Relaxed structures from a DFT study of the reaction Rh(MeCp)(chd)* → Rh(MeCp)* + chd* on Rh(211) precovered with 7.3 CO per nm²

They can include metastable forms and reference structures, such as a clean host or a free molecule. Learned potentials proposed many of the starting structures, and made any amorphous part.

A slab (C13O13Rh120), relaxed in rev-vdW-DF2 with the first 60 atoms held:
146
Lattice="13.4753 0 0 -2.6951 13.2031 0 0 0 27.5" pbc="T T F"
Rh 6.738 0 6
Rh -0.27 1.32 6
Rh 6.199 2.641 6
Rh -0.808 3.961 6
Rh 5.66 5.281 6
Rh -1.347 6.601 6
Rh 5.121 7.922 6
Rh -1.887 9.242 6
Rh 4.582 10.562 6
Rh -2.426 11.883 6
Rh 2.156 0.44 6.778
Rh 8.624 1.76 6.778
Rh 1.617 3.081 6.778
Rh 8.085 4.401 6.778
Rh 1.078 5.721 6.778
Rh 7.546 7.042 6.778
Rh 0.539 8.362 6.778
Rh 7.007 9.682 6.778
Rh 0 11.002 6.778
Rh 6.468 12.323 6.778
Rh 11.05 0.88 7.556
Rh 4.043 2.2 7.556
Rh 10.511 3.521 7.556
Rh 3.504 4.841 7.556
Rh 9.972 6.161 7.556
Rh 2.965 7.482 7.556
Rh 9.433 8.802 7.556
Rh 2.426 10.122 7.556
Rh 8.894 11.443 7.556
Rh 1.887 12.763 7.556
Rh 0 0 8.334
Rh 6.468 1.32 8.334
Rh -0.539 2.641 8.334
Rh 5.929 3.961 8.334
Rh -1.078 5.281 8.334
Rh 5.39 6.601 8.334
Rh -1.617 7.922 8.334
Rh 4.851 9.242 8.334
Rh -2.156 10.562 8.334
Rh 4.312 11.883 8.334
Rh 8.894 0.44 9.112
Rh 1.887 1.76 9.112
Rh 8.355 3.081 9.112
Rh 1.347 4.401 9.112
Rh 7.816 5.721 9.112
Rh 0.808 7.042 9.112
Rh 7.277 8.362 9.112
Rh 0.27 9.682 9.112
Rh 6.738 11.002 9.112
Rh -0.269 12.323 9.112
Rh 4.312 0.88 9.89
Rh 10.78 2.2 9.89
Rh 3.773 3.521 9.89
Rh 10.241 4.841 9.89
Rh 3.234 6.161 9.89
Rh 9.702 7.482 9.89
Rh 2.695 8.802 9.89
Rh 9.163 10.122 9.89
Rh 2.156 11.443 9.89
Rh 8.624 12.763 9.89
Rh 6.72 -0.001 10.65
Rh 6.188 2.637 10.646
Rh 5.649 5.281 10.635
Rh 5.109 7.918 10.632
Rh 4.571 10.56 10.633
Rh 11.035 11.88 10.639
Rh 13.193 1.323 10.656
Rh 12.653 3.959 10.656
Rh 12.108 6.596 10.659
Rh 11.572 9.233 10.657
Rh 2.133 0.441 11.404
Rh 8.611 1.756 11.417
Rh 1.592 3.082 11.426
Rh 8.058 4.393 11.406
Rh 1.047 5.714 11.429
Rh 7.526 7.037 11.408
Rh 0.516 8.352 11.419
Rh 6.989 9.678 11.407
Rh -0.023 10.992 11.406
Rh 6.447 12.323 11.403
Rh 11.053 0.891 12.21
Rh 4.041 2.214 12.189
Rh 10.512 3.515 12.209
Rh 3.495 4.843 12.195
Rh 9.97 6.159 12.209
Rh 2.96 7.47 12.191
Rh 9.435 8.796 12.206
Rh 2.429 10.123 12.16
Rh 8.895 11.447 12.179
Rh 1.889 12.769 12.194
Rh 5.923 3.979 12.983
Rh 12.355 5.274 12.971
Rh 5.394 6.602 12.987
Rh 4.852 9.247 13.002
Rh 11.306 10.575 12.977
Rh 4.303 11.854 12.99
Rh 10.782 13.18 12.981
Rh 6.422 1.311 13.074
Rh 12.904 2.627 13.111
Rh 11.813 7.922 13.096
Rh 1.86 1.747 13.732
Rh 7.767 5.708 13.691
Rh 7.212 8.352 13.696
Rh 0.257 9.679 13.745
Rh 6.7 11 13.683
Rh 8.85 0.402 13.766
Rh 8.309 3.101 13.761
Rh -0.321 12.302 13.754
Rh 1.314 4.412 13.861
Rh 0.773 7.018 13.867
Rh 4.224 0.893 14.542
Rh 2.742 8.825 14.464
Rh 9.121 10.135 14.521
Rh 2.13 11.4 14.467
Rh 8.617 12.737 14.535
Rh 10.725 2.204 14.572
Rh 3.853 3.538 14.564
Rh 10.216 4.845 14.597
Rh 3.366 6.197 14.588
Rh 9.583 7.447 14.572
C 7.454 1.522 14.844
C 0.508 2.784 14.907
C -0.62 8.198 14.901
C 0.849 5.675 15.387
C 0.778 12.496 15.603
C 4.589 5.013 15.727
C 3.884 7.784 15.752
C 9.673 11.574 15.841
C 10.727 0.756 16.023
O 7.195 1.469 16.002
O 0.267 2.562 16.046
O -0.975 8.273 16.029
C 8.842 8.751 15.96
C 4.117 2.19 16.082
C 10.849 3.571 16.06
C 10.103 6.229 16.098
O 0.596 5.62 16.528
O 5.365 5.132 16.592
O 4.504 8.052 16.706
O 0.38 12.268 16.693
O 10.296 11.688 16.819
O 8.413 8.72 17.046
O 10.441 0.664 17.151
O 4.128 2.199 17.246
O 11.142 3.6 17.186
O 10.242 6.296 17.251
